DFT results

Formula & Space group & System & Functional & Remark & Result \\
\hline
HfVTc(101) surface & Imma & - & r²SCAN & - & E$_{surf}$ 3.02 J m⁻² \\
Mn$_2$CoSn & Imm2 & - & r²SCAN & - & formation energy per atom -0.03 eV atom⁻¹ \\
Ca$_2$CrNbO$_6$ & P2$_1$/c & transition: Néel & r²SCAN fit to orders & - & Curie–Weiss temperature Θ$_{CW}$ from exchange parameters fitted to magnetic orderings -108 K \\
Sc$_2$CSb & P6$_3$/mmc & - & r²SCAN+rVV10 & - & formation energy per atom -0.89 eV atom⁻¹ \\
V$_2$WO$_8$ & Cm & - & r²SCAN+U & not an altermagnet & current spin polarization along the optimal direction 0.00 %; largest altermagnetic band splitting 0.00 eV; mean altermagnetic spin-splitting energy ⟨ΔE⟩ 0.000 eV \\
Fe$_2$Pt(001) surface & I4$_1$/amd & - & r²SCAN & - & E$_{surf}$ 2.03 J m⁻² \\
InGaN2 & I-42d & - & r²SCAN+rVV10 & - & mass density 6.67 g/cm3; decomposition energy (negative if stable) 31 meV per atom; crystal binding energy relative to isolated atoms 4.22 eV atom⁻¹ \\
CaSn(BO$_3$)$_2$(11$\bar{2}$6) surface & R$\bar{3}$ & - & r²SCAN & - & E$_{surf}$ 1.01 J m⁻² \\
vanadium dihydride & I4/mmm & - & r²SCAN & - & formation energy per atom -0.29 eV atom⁻¹ \\
Ag$_4$Sb$_2$O$_5$ & Pnna & - & DD-r²SCANH with spin-orbit coupling & - & DD-r2SCANH minimum direct gap minus fundamental gap 0.14 eV \\
B1 yttrium monoarsenide & - & - & the relaxation of a second structure type (r²SCAN) & - & computed E$_g$^KS(zinc-blende phase) − E$_g$^KS(initial phase) 1.91 eV; (V$_{ZB}$ − V$_{initial}$)/V$_{initial}$ 36.0 % \\
SrLaAu$_3$(010) surface & Cmcm & - & r²SCAN & - & E$_{surf}$ 0.46 J m⁻² \\
Mg$_2$ZrO$_4$ & P4$_3$22 & - & r²SCAN & - & atomic volume 11.8 Å³ per atom \\
Ba2CoH6 & Fm-3m & double counting: fixed, kelvin: 600 & r²SCAN+DMFT at 600 K with a fixed double counting & - & magnetic-ion contribution to the states at the poorer edge of the DMFT gap (0 if there is no gap or a wide band sets it) 0.00 % \\
Sr3Mg2Al9 & Immm & - & HSEsol & - & net spin moment 0.00 μ_B/atom \\
calcium ferrite-type CaAl2O4 & Pnma & - & diffusion Monte Carlo on cohesion (with LDA's fixed nodes, against r²SCAN+rVV10) & - & DMC correction to the cohesive energy -0.21 eV atom⁻¹ \\
FeCo$_4$In$_5$ & P4/mmm & - & PBEsol+DMFT at 600 K with a fixed double counting & - & magnetic-ion contribution to the states at the poorer edge of the DMFT gap (0 if there is no gap or a wide band sets it) 0.00 % \\
ZnIn$_2$SnSb$_4$ & I$\bar{4}$2m & - & r²SCAN+rVV10 & - & bulk modulus K 48 GPa \\
barium pyroborate & P2$_1$/c & - & diffusion Monte Carlo on cohesion (with LDA's fixed nodes, against r²SCAN) & - & DMC correction to the cohesive energy -0.09 eV atom⁻¹ \\
Mn$_2$O(PO$_4$) & C2/c & double counting: following, bands: pbesol, kelvin: 600 & PBEsol+DMFT at 600 K with no U on the anions & - & magnetic-ion contribution to the states at the poorer edge of the DMFT gap (0 if there is no gap or a wide band sets it) 34 % \\
Ba$_2$BN$_2$Br & R$\bar{3}$m & - & r²SCAN & - & net spin moment 0.00 μ_B/atom \\
YPd$_4$Au$_3$ & Pmma & - & revTPSS & - & net spin moment 0.00 μ_B/atom \\
NiVO$_3$ & P$\bar{1}$ & - & r²SCAN+U & - & net spin moment 0.00 μ_B/atom \\
RbGaSn & P6$_3$/mmc & - & the RPA on a second structure type (on r²SCAN's orbitals) & - & relative total energy of the half-Heusler polymorph in the random-phase approximation 308 meV per atom; absolute RPA energy difference from the half-Heusler structure 308 meV per atom \\
Sc$_3$NiC$_4$ & Immm & - & r²SCAN & - & atomic volume 11.1 Å³ per atom \\
Zr$_5$Te$_4$ & I4/m & - & r²SCAN+rVV10 & - & shear elastic modulus 37 GPa; elastic modulus (E) 95 GPa \\
CaPt6Ga4 & P-6m2 & (11-21) surface & r²SCAN & - & E$_{surf}$ 1.41 J m⁻² \\
Th$_2$C$_2$Sb & C2/c & - & r²SCAN & - & bulk modulus K 94 GPa \\
chalcopyrite BeSnN$_2$ & - & - & HSE06 & - & computed energy gap 2.45 eV \\
Tl$_3$PaF$_8$ & Pm$\bar{3}$m & gap: HSE06, wavelength: 589, thickness: 500 & r²SCAN with independent particles and HSE06's gap, at long wavelengths & - & independent-particle refractive index in the long-wavelength limit 1.77; long-wavelength birefringence in the independent-particle approximation 0.000 \\
olivine-type CaMgGeO$_4$ & - & - & HSE06 & - & computed E$_g$^dir 5.56 eV \\
chalcopyrite CuGaTe2 & I-42d & no spin & r²SCAN+rVV10 & - & atomic volume 26.9 Å³ per atom \\